Computed values

r²SCAN with HSE06's shift gives a-Ge0.1Te0.83S0.07 (remark: a learned potential made the glass) a refractive index at 1550 nm of 4.635.

r²SCAN+rVV10 gives a-Sn0.5In0.36Al0.14O1.75 (remark: a learned potential made the glass) a density ρ of 6.364 g/cm^3, a Young's modulus E of 123 GPa, an average number of nearest neighbors per cation of 5.75, a mean nearest-neighbour bond distance of 2.080 Å and a ΔEf of -1.95 eV per atom.

r²SCAN+rVV10 predicts that a-Hf0.57Si0.35Sr0.08O1.92 (remark: a learned potential made the glass) has a density ρ of 6.463 g/cm^3, a Young's modulus E of 105 GPa, an average number of nearest neighbors per cation of 5.57, a mean nearest-neighbour bond distance of 2.037 Å and a ΔEf of -3.42 eV per atom.

r²SCAN+rVV10 gives a-Zr0.66Al0.34O1.83 (remark: a learned potential made the glass) a density ρ of 4.941 g/cm^3, a Young's modulus E of 142 GPa, an average number of nearest neighbors per cation of 5.95, a mean nearest-neighbour bond distance of 2.050 Å and a ΔEf of -3.52 eV per atom.

r2SCAN meta-GGA predicts that a-HfAlOxNy (Hf:Al = 55:45, O:N = 72:28) (remark: a learned potential made the glass) has a low-frequency dielectric constant of 18.4.

r²SCAN+rVV10 gives amorphous Ge33As12Se55 (remark: a learned potential made the glass) a density ρ of 4.436 g/cm^3, a Young's modulus E of 20.7 GPa, an average number of nearest neighbors per atom of 2.77, a mean nearest-neighbour bond distance of 2.415 Å and a ΔEf of -0.140 eV per atom.

r2SCAN meta-GGA predicts that amorphous Ni0.65Si0.35 alloy (remark: a learned potential made the glass) has a density ρ of 7.244 g/cm^3, an average number of nearest neighbors per atom of 11.9, a mean nearest-neighbour bond distance of 2.480 Å and a ΔEf of -0.420 eV per atom.

r2SCAN meta-GGA gives a-Ge0.38Sb0.07S0.55 (remark: a learned potential made the glass) a low-frequency dielectric constant of 15.5.

r2SCAN meta-GGA gives amorphous W50Zn30N20 (remark: a learned potential made the glass) a density ρ of 13.29 g/cm^3, an average number of nearest neighbors per atom of 10.1, a mean nearest-neighbour bond distance of 2.692 Å and a ΔEf of 0.199 eV per atom.

r²SCAN with HSE06's shift predicts that a-As0.05Se0.8S0.15 (remark: a learned potential made the glass) has a refractive index at 1550 nm of 2.630.

r²SCAN with HSE06's shift predicts that amorphous As50Te36Se14 (remark: a learned potential made the glass) has a refractive index at 1550 nm of 3.874.

r2SCAN meta-GGA gives a-As0.37Te0.29Se0.34 (remark: a learned potential made the glass) a low-frequency dielectric constant of 16.9.

r²SCAN+rVV10 gives a-Si–C–H (45 at.% Si, 8 at.% C and 47 at.% H, ρ = 2.000 g/cm³) (remark: a learned potential made the glass) a Young's modulus E of 71.7 GPa, an average number of nearest neighbors per atom of 4.04, a mean nearest-neighbour bond distance of 2.293 Å, a ΔEf of 0.100 eV per atom and a p of 5.9 GPa.

r²SCAN with HSE06's shift gives amorphous Bi32Pb31Te37 oxide (remark: a learned potential made the glass) a calculated Tauc gap energy ET of 3.22 eV and a refractive index at 633 nm of 2.253.

r2SCAN meta-GGA gives amorphous Si94Na6 oxide (remark: a learned potential made the glass) a low-frequency dielectric constant of 4.17.

r²SCAN with HSE06's shift gives a-Ge0.11Sb0.33Te0.31S0.25 (remark: a learned potential made the glass; this method failed a lab check: Tauc gap, between like materials) a calculated Tauc gap energy ET of 0.813 eV.